[r²SCAN+rVV10] OH-terminated SiO₂(101) (α-cristobalite, single silanols, 4.9 OH nm⁻²), etch step (*O)2SiF2 + PF3(g) → (*O)SiF3 + *OPF2 (PF3 breaking the Si-O back bond; once the site has reacted with 1 HF), lateral cell size: 1.63 nm² (remark: this method missed its lab check on barriers): activation barrier (from the adsorbed state) = 1.90 eV, transition-state energy (relative to the separated reactants) = 1.59 eV, reverse barrier = 1.30 eV, overall barrier (largest rise from any state to a later one) = 1.90 eV